crystal	space group	system	theory	result
AuRu4Ti5	P4/mmm	197Au Mössbauer spectroscopy	DFT (r2SCAN)	quadrupolar splitting for Au -0.39 mm/s; Vzz(Au) -3.72 ×10²¹ V/m²; asymmetry parameter η of the Au EFG tensor 0.00
SnAl3La4	Pmm2	119Sn Mössbauer spectroscopy	DFT (r2SCAN)	isomer shift at Sn nuclei (CaSnO3 or SnO2 standard) 1.82 mm/s; quadrupolar splitting for Sn 0.63 mm/s; Vzz(Sn) -7.31 ×10²¹ V/m²; asymmetry parameter η of the Sn EFG tensor 0.54